Computed values

crystal & symmetry & theory & V/N [Å³/atom] \\
\hline
HfSnSe4 & P-3m1 & HSE06+D3 & 24 \\